{"compound": "initially bare Ru(0001), then modified (added O: 1.3 per nm²)", "system": "recoil ejection of Ru from the surface, kick along the outward normal to the Ru atom, which has 9 Ru-Ru and 1 Ru-O bonds to the surface and lies 1.09 Å below the highest atom, 0.76 nm² cell at 0 K", "method": "r2SCAN+rVV10 on r2SCAN geometries", "remark": "the same calculation in r2SCAN missed its lab check on differences between elements' cohesive energies", "E_removal (neutral Ru to infinite separation, unrelaxed) [eV]": 8.81}
{"compound": "low-density a-InGaZnO₄ (ρ = 4.75 g/cm³)", "system": "O atom (of those within 4 Å) whose 1s level changes most at an O vacancy holding one H (charge -1; with two electrons trapped on metals)", "method": "r2SCAN ΔSCF", "remark": "not checked against measurements; a learned potential made the glass; without the cell's charged background, about 0.2 eV higher per unit of positive charge; most sites may ionize in a larger cell; some sites aren't minima in HSE06; some sites include a lasting rearrangement of the glass; most sites are probably less stable than at charge +1", "mean O 1s binding energy of 26 sites minus that of all O atoms in the defect-free film [eV]": -0.63, "O 1s core-level binding energy shift relative to the O average in the defect-free film (minimum over 26 sites) [eV]": -1.39, "shift in O 1s core-electron binding energy (ΔCEBE) from the O average of the film without defects, maximum of 26 sites [eV]": 0.18, "average O 1s BE shift for the 3 sites with 2 In and 1 Ga nearest neighbors (vs. the O mean in the defect-free film) [eV]": -0.41, "ΔEB(O 1s) relative to the O average in the defect-free film (mean of the 3 sites coordinated to 2 In, 1 Ga and 1 Zn) [eV]": -0.49}
{"compound": "reaction Al(CH3CH(CH2)CH3)(EtCp)* → Al(CH3CH(CH2)CH3)* + (EtCp)* on Al-terminated NiAl(100)", "method": "optB88-vdW//rev-vdW-DF2", "remark": "the same calculation in rev-vdW-DF2 missed its lab check; an adsorbate's ring lies on the surface, and has nearly left its metal; no saddle, as the path falls straight to the products", "top of the proposed energy profile, referenced to the adsorbed reactant [eV]": 0.21}
{"compound": "a parallel bilayer of CdCl2 on HfSe2 in AbC BcA stacking", "system": "sites lettered from the bottom, anions in capitals, strained to a common lattice", "method": "rev-vdW-DF2", "remark": "not checked against measurements", "electrostatic potential jump from the vacuum below to the vacuum above [mV]": 18.3, "frequency of the shearing vibration between rigid layers [cm⁻¹]": 12.2, "layer-breathing phonon frequency with the layers treated as rigid [cm⁻¹]": 29.2}